Simulation summary

r²SCAN+SOC gives electron transport in rock salt CaS (Fm-3m) a thermoelectric power at 600 K and a carrier density of 1e+18 cm⁻³ of -592 uV/K, a thermoelectric power at 600 K and a carrier density of 1e+19 cm⁻³ of -395 uV/K, a thermoelectric power at 600 K and a carrier density of 1e+20 cm⁻³ of -205 uV/K and a thermoelectric power at 600 K and a carrier density of 1e+21 cm⁻³ of -65 uV/K.
HSE06+SOC gives holes in K₂CdSe₂O₆ (R-3m) (remark: The holes are so heavy that they may hop rather than move in bands, which the calculation assumes) a thermoelectric power at 600 K and a carrier density of 1e+18 cm⁻³ of 820 uV/K, a thermoelectric power at 600 K and a carrier density of 1e+19 cm⁻³ of 622 uV/K, a thermoelectric power at 600 K and a carrier density of 1e+20 cm⁻³ of 423 uV/K and a thermoelectric power at 600 K and a carrier density of 1e+21 cm⁻³ of 220 uV/K.
r²SCAN+SOC gives electrons in W3Te2Se4 (P-6m2) (remark: The undoped crystal's own electrons and holes change the coefficient by 10 μV/K or more up to 10¹⁸ per cm³ at 600 K and up to 10¹⁹ at 900 K, and the second set's often at heavier doping and lower temperature too. Those values hang on the gap, and on giving electrons and holes the same relaxation time. r2SCAN usually makes a gap too narrow. HSE06 gives these bands a gap of 0.77 eV) a thermoelectric power at 600 K and a carrier density of 1e+18 cm⁻³ of -512 uV/K, a thermoelectric power at 600 K and a carrier density of 1e+19 cm⁻³ of -410 uV/K, a thermoelectric power at 600 K and a carrier density of 1e+20 cm⁻³ of -219 uV/K and a thermoelectric power at 600 K and a carrier density of 1e+21 cm⁻³ of -83 uV/K.
HSE06+SOC predicts that holes in AlIn₃Sb₄ (P-43m) has a thermoelectric power at 600 K and a carrier density of 1e+18 cm⁻³ of 511 uV/K, a thermoelectric power at 600 K and a carrier density of 1e+19 cm⁻³ of 317 uV/K, a thermoelectric power at 600 K and a carrier density of 1e+20 cm⁻³ of 143 uV/K and a thermoelectric power at 600 K and a carrier density of 1e+21 cm⁻³ of 53 uV/K.
HSE06+SOC gives electron transport in Sn₂Cd₂Sb₃As (C2) a thermoelectric power at 600 K and a carrier density of 1e+18 cm⁻³ of -96 uV/K and a thermoelectric power at 600 K and a carrier density of 1e+19 cm⁻³ of -75 uV/K.
HSE06+SOC gives electron transport in Ca₄GeS₅ (I4) a thermoelectric power at 600 K and a carrier density of 1e+18 cm⁻³ of -596 uV/K, a thermoelectric power at 600 K and a carrier density of 1e+19 cm⁻³ of -399 uV/K, a thermoelectric power at 600 K and a carrier density of 1e+20 cm⁻³ of -211 uV/K and a thermoelectric power at 600 K and a carrier density of 1e+21 cm⁻³ of -88 uV/K.
r²SCAN+SOC gives holes in HgAg₂SiSe₂S₂ (Fmm2) (remark: The undoped crystal's own electrons and holes change the coefficient by 10 μV/K or more up to 10¹⁸ per cm³ at 600 K and up to 10¹⁹ at 900 K, and the second set's often at heavier doping and lower temperature too. Those values, of which some even have their sign reversed, hang on the gap, and on giving electrons and holes the same relaxation time. r2SCAN usually makes a gap too narrow. HSE06 gives these bands a gap of 1.08 eV) a thermoelectric power at 600 K and a carrier density of 1e+18 cm⁻³ of 243 uV/K, a thermoelectric power at 600 K and a carrier density of 1e+19 cm⁻³ of 430 uV/K, a thermoelectric power at 600 K and a carrier density of 1e+20 cm⁻³ of 245 uV/K and a thermoelectric power at 600 K and a carrier density of 1e+21 cm⁻³ of 97 uV/K.
r²SCAN+SOC gives electron transport in Ca₆Ge₂NF (Fm-3m) (remark: The undoped crystal's own electrons and holes change the coefficient by 10 μV/K or more up to 10¹⁸ per cm³ at 600 K and up to 10¹⁹ at 900 K, and the second set's often at heavier doping and lower temperature too. Those values hang on the gap, and on giving electrons and holes the same relaxation time. r2SCAN usually makes a gap too narrow. HSE06 gives these bands a gap of 0.66 eV) a thermoelectric power at 600 K and a carrier density of 1e+18 cm⁻³ of -335 uV/K, a thermoelectric power at 600 K and a carrier density of 1e+19 cm⁻³ of -269 uV/K, a thermoelectric power at 600 K and a carrier density of 1e+20 cm⁻³ of -116 uV/K and a thermoelectric power at 600 K and a carrier density of 1e+21 cm⁻³ of -40 uV/K.